Simulation summary

Compound	Symmetry	Case	Method	Remark	Result
wurtzite AlN with La on 8.33% of the cation sites	-	(0001) film at -3% biaxial strain, one quasi-random Al44La4N48 cell, lowest unconstrained path found for polarization reversal in 48 formula units	HSE06 on r2SCAN+rVV10 geometries	not checked against measurements	energy barrier for polarization reversal 52.3 meV per formula unit
the reaction Al(CH3)Cl* → AlCl* + CH3* on Cu(111)	-	-	rev-vdW-DF2	-	breaking Al-C bond distance at the TS 2.78 Å; imaginary frequency of the transition state (magnitude, rigid slab) 130 1/cm; net atomic Bader charges summed over the adsorbate in the transition state 0.60 e; E_ZPE(TS) − E_ZPE(IS) -0.02 eV
gaseous Ti(NEtMe)3	-	name: tris(ethylmethylamido)titanium	ωB97M-V//ωB97X-D3(BJ)	-	Ti 3d AO contribution to the ionized MO (vertical ionization) 77 %; Ti 4s AO contribution to the ionized MO (vertical ionization) 15 %; √⟨r²⟩ of the orbital emptied upon vertical ionization 1.3 Å
aluminium nitride	P6₃mc, hexagonal	ordered alloy with Zn substituting for 1 of 8 Al atoms, wurtzite structure, neutral Al7ZnN8 cell of symmetry P3m1, in tension along [0001], other stresses relaxed	DFT (PBEsol)	-	true stress at 1% elongation 2.13 GPa; true stress at 2.5% elongation 6.45 GPa; true stress at 5% elongation 14.7 GPa; true stress at 7.5% elongation 22.6 GPa; true stress at 10% elongation 29.8 GPa; true stress at 12.5% elongation 35.6 GPa
the fourth transition state in the aqueous cleavage of the Si-N bond of Si(OSiH3)(NH2)2-NHSiH3 (a cluster model of silicon oxynitride) by HF	-	3 further explicit waters, etchant at 1 mol/L, associative path; at this point: H transfer	B3LYP-D4/C-PCM	-	Si–N(leaving group) distance 2.021 Å; imag. freq. (abs. value) 1012 1/cm
bare Mo(110) vs. monoclinic ZrO₂(1̄11) hydroxylated to 4.5 nm⁻² bridging OH	-	initial uptake of MoCl5 after the inhibitor pyridine (100 Pa; a full layer wherever it stays), precursor at 10 Pa	transition-state theory on rev-vdW-DF2//r2SCAN+rVV10 (no better than guessing on published processes)	this method missed its lab check on sticking probabilities; first steps on ideal surfaces, not a film's selectivity; the limits are for a further step that takes 1 s or no time; this approach missed its lab check on selectivity; uptake on Mo(110) may be too high; uptake on ZrO2 may be too high	log10 uptake-rate ratio, Mo(110) over ZrO₂, at 400 °C (lower bound) -6.6; log10 uptake-rate ratio, Mo(110) over ZrO₂, at 550 °C (lower bound) -8.6; upper end of the range of log10(rate on Mo(110) / rate on ZrO₂) for uptake at 400 °C 0.0; upper end of the range of log10(rate on Mo(110) / rate on ZrO₂) for uptake at 550 °C 0.0
Ag cluster with 6 atoms on Pt(111)	-	lowest flat-lying form	r2SCAN+rVV10	the program warned about an electronic state	shortest Ag-Ag internuclear distance in the cluster 2.82 Å; shortest adsorbate–Pt(surface) distance 2.72 Å; Q_Bader of the cluster 1.02 e; Σm_Hirshfeld over the cluster atoms (spin only) 0.0 μ_B; cluster–substrate binding energy excluding the relaxation of the detached cluster (positive = bound) 10.27 eV
germanium	-	interstitial He (Heᵢ) diffusion, path: the lowest for long-range travel, charge 0	HSE06 hybrid DFT	the same calculation in r2SCAN missed its lab check	migration volume ΔVm = ∂Em/∂P 2.6 Å^3; slope of migration energy vs. tensile biaxial strain in the (001) plane -15 meV/%; lower limit over orientations of the slope of hopping barrier versus tensile strain, uniaxial loading along [110] -24 meV/%; highest change in migration barrier per unit tensile strain over all orientations, uniaxial stress along [110] 9 meV/%
wurtzite GaN with Fe on 8.33% of the cation sites	-	stress-free, one quasi-random Ga44Fe4N48 cell	DFT (PBEsol)	the same calculation in r2SCAN+rVV10 missed its lab check; the gap is narrow, which makes responses unsure	electronic dielectric constant in the basal plane 6.44; high-frequency dielectric constant parallel to the c axis 6.66
methylated amorphous SiO₂ as a model for SiOCH, with 2.8 Si–CH₃ nm⁻² and 1.4 OH nm⁻²	-	tricarbonyl(2,3-dimethylbutadiene)ruthenium adsorbed, 1.45 nm² cell, gas at 10 Pa	transition-state theory on optB88-vdW//r2SCAN+rVV10	not checked against measurements; one patch of a glass that a learned potential made; the slab may have a lower form	log10 of the equilibrium site occupancy (fraction of sites) by the intact molecule at 250 °C, neglecting reactions -7.0
gallium and tantalum co-doped Hf₀.₅Zr₀.₅O₂, monoclinic P21/c polymorph, 6.25% and 6.25% of cation sites respectively	-	stress-free, one quasi-random Hf14Zr14Ga2Ta2O64 cell	HSE06 on r2SCAN+rVV10 geometries	not checked against measurements	ΔE_HOMO relative to the polar Pca2_1 phase, aligned at the anions 0.04 eV; CBM relative to the polar Pca21 phase's CBM, anion-aligned -0.22 eV
initially bare Si(100), with buckled dimers (p(2×2)), after adsorbing 5.1 HBr per nm²	-	removal of one surface atom as SiBr2(g), 1.18 nm² cell	RPBE//r2SCAN+rVV10	not checked against measurements; a rebuilt layer, which a real surface needn't reach; an upper bound	minimum removal energy over the sites sampled, any ligands coming from the surface 1.98 eV
single gas-phase pair of neutral N and Hg atoms	-	lowest electronic state found, spin-unrestricted	scalar-relativistic r2SCAN	-	number of excess majority-spin electrons at a distance of 1.8 Å 3; number of excess majority-spin electrons at a distance of 2 Å 3; number of excess majority-spin electrons at a distance of 2.2 Å 3; number of excess majority-spin electrons at a distance of 2.4 Å 3
amorphous In-Zn-O with In:Zn = 2:1	-	In atom (neighbours O at 2.05, 2.12, 2.18, 2.29, 2.31 and 2.54 Å; nearest metal In at 3.23 Å; 4.47 Å from the defect) at an O vacancy (charge +1; the missing O was bonded to 4 In; nearest metals In at 1.7 Å, In at 2.4 Å, In at 2.5 Å, In at 2.8 Å and Zn at 3.6 Å)	LAK on r2SCAN geometries	a learned potential made the glass; it may ionize in a larger cell; this form is never the stable one in HSE06	s-projected atomic spin population (PAW sphere) 0.002 electrons; on-site p spin magnetisation within the PAW radius 0.000 electrons; d-orbital spin population in the atom's PAW sphere 0.001 electrons
gas-phase reaction InCl2(NHEt) → InCl2(NH2) + C2H4	-	-	PBE0-D3(BJ)	not checked against measurements	ΔrH(298 K) 79.5 kJ mol⁻¹; reaction entropy at a temperature of 298 K and a pressure of 1 bar 157 J/(mol K)
the reaction CH3CHO* → CH3CO* + H* on Ir(111)	-	-	harmonic transition-state theory on RPBE//rev-vdW-DF2	the saddle is mainly another motion than the bond's breaking; the reactant is unbound in this method, so this means little	log10 of the forward rate constant in s⁻¹ at 200 °C 12.6; log10 of the forward rate constant in s⁻¹ at 300 °C 12.6; log10 of the forward rate constant in s⁻¹ at 400 °C 12.6
amorphous In-Ga-Zn-O (In:Ga:Zn = 2:2:1)	-	O atom (bonded to 2 In and 1 Ga; 3.91 Å from the defect) at interstitial H (charge -1; as a hydroxyl; nearest metals In at 2.6 Å, In at 2.6 Å, In at 2.7 Å, Ga at 2.8 Å and In at 2.8 Å)	r2SCAN meta-GGA	not checked against measurements; a learned potential made the glass; it may ionize in a larger cell; metals trap two of the electrons, and in HSE06 such forms are almost never as stable as charge +1; without the cell's charged background, about 0.2 eV higher per unit of positive charge; with the core hole its sign may differ	O 1s binding energy shift in the initial-state approximation, relative to the O mean in the pristine film -0.31 eV; change in the atom's initial-state O 1s binding energy on introducing the defect -0.12 eV
gas-phase dissociative electron attachment e⁻ + Te(NH2)(NEtMe) → Te(NH2) + NEtMe⁻	-	-	PBE0-D3(BJ)//ωB97X-D3(BJ)	not checked against measurements	thermochemical threshold at 0 K 1.25 eV
ligand exchange between InCl₃ and SiH₃N(CH₃)₂ to give In(N(CH₃)₂)Cl₂ and SiH₃Cl in the gas phase	-	-	PW6B95-D3(BJ)//ωB97X-D3(BJ)	not checked against measurements	reaction enthalpy ΔHr (298 K) 47.7 kJ mol⁻¹
interstitial O in amorphous In-Ga-Zn oxide (In:Ga:Zn = 1:1:2)	-	at a site where it rests at charge 0 as a peroxide ion, with O bonded to Zn at 1.98 Å, In at 2.30 Å, In at 2.33 Å, and O bonded to Zn at 2.05 Å, Zn at 2.30 Å	HSE06 hybrid DFT	a learned potential made the glass; not checked against measurements, and a related check on crystals missed; one site in one model	transition level ε(0/-2) measured from the VBM 1.10 eV
Ru(0001)-p(2×2)-O (θ = 1/4, hcp sites)	-	S atom (bonded to 3 O and C) of intact adsorbed MeSO3H, coverage 0.99 per nm²	RPBE ΔSCF on r2SCAN+rVV10 geometries	not checked against measurements; at best metastable, as a reacted form is lower	core-level S 2p3/2 binding-energy shift (relative to S bonded to 3 O and C in gaseous MeSO3H, after adding the adsorbate-free surface's work function) -1.35 eV
Mg-substituted polar orthorhombic HfO₂ with Mg on 6.25% of cation sites and 3.12% of the O sites vacant to compensate it	-	(001) film at 0% biaxial strain, one quasi-random Hf30Mg2O62 cell, single domain, axis 1 the long one and 3 along the polarization as counted from fluorite	DFT-LDA	not checked against measurements	piezoelectric tensor component e33 -0.90 C/m²; piezoelectric tensor component e31 -0.48 C/m²; piezoelectric tensor component e32 -1.02 C/m²; piezoelectric tensor component e15 0.08 C/m²; piezoelectric tensor component e24 0.75 C/m²
wurtzite GaN	P63mc	F on N's site next to interstitial H, charge +1, C1 symmetry, local vibrational mode: the 2nd highest of 4	HSE06 at r2SCAN's lattice	-	harmonic vibrational frequency (72-site supercell, single k-point) 1032 1/cm
interstitial H near the interface of amorphous Al2O3 on amorphous InGaZn4O7	-	2.2 Å into the amorphous InGaZn4O7 from interface 1, bonded to 1 O at charge +1, bonded to 2 Ga at charge -1	HSE06 hybrid DFT	one site in one model	net spin moment, q = 0 1 μ_B; shortest bond length of the H atom, to Ga, charge state 0 1.909 Å; Q(H) from IAO analysis, charge state 0 0.02 e; largest Hirshfeld atomic magnetic moment, on H, in charge state 0 0.37 μ_B
the gas-phase dissociative ionization e⁻ + Ru(EtCp)Me → Ru(EtCp)⁺ + CH3 + 2 e⁻	-	-	PBE0-D3(BJ)//ωB97X-D3(BJ)	not checked against measurements	thermochemical threshold at 0 K 8.44 eV
*SiClF → *SiF + *Cl on t-WSi₂(112) (tetragonal phase, Si-terminated)	-	-	RPBE//rev-vdW-DF2	-	transition-state energy relative to the adsorbed reactant 0.34 eV
one Se atom on free-standing monolayer h-BN with a divacancy	-	where it lands	r2SCAN+rVV10	bonds of the sheet break open	vertical distance from the central plane of the sheet 0.72 Å; net Bader charge of selenium 0.14 e; magnetic moment in the PAW sphere of Se 0.00 μB; smallest separation between the guest selenium and any boron atom of the host sheet 2.02 Å; smallest separation between the guest selenium and any nitrogen atom of the host sheet 2.07 Å; maximum atomic displacement Δr_max within the membrane 0.55 Å
aqueous reaction H3PO4 + H6O5Si3 (SMILES O[Si]1(O)O[SiH2]O[SiH2]O1) → Si(OH)2(OP(O)(OH)2)(OSiH2OSiH2OH)	-	undissociated molecules at 1 mol/L in pure water, no explicit solvent	PBE0-D3(BJ)/SMD//B3LYP-D4	checked against only a few measurements	ΔG_rxn at 25 °C 8.9 kJ mol⁻¹
electron-impact fragmentation of CFBr₂I gas into the cation CBr₂I⁺ and the atomic anion F⁻	-	-	ωB97M-V//ωB97X-D3(BJ)	not checked against measurements	thermochemical threshold at 0 K 8.77 eV
reaction Al(CH3CH(CH3)O)(C2H5)* → Al(CH3CH(CH3)O)* + C2H5* on Al-terminated γ-TiAl(110)	-	-	RPBE//rev-vdW-DF2	this method puts whole depositions too far uphill	energy change of the surface reaction, each species adsorbed on its own 0.59 eV
gas-phase DEA channel NbCl₅(NH₃) + e⁻ → NbCl₅⁻ + NH₃	-	-	ωB97M-V//ωB97X-D3(BJ)	not checked against measurements	thermochemical threshold at 0 K -2.32 eV
reaction Mo((CH3)3CN)2(N(CH3)2)2(g) + 2 SiHCl3(g) + 3 H2(g) → MoSi2(s) + 2 CH3C(CH2)CH3(g) + 2 CH3NCH2(g) + 6 HCl(g) + 2 NH3(g)	-	-	ωB97M-V with measured sublimation enthalpies and rev-vdW-DF2's formation energy of the solid	this method missed its lab check	enthalpy of reaction at 298 K 3.66 eV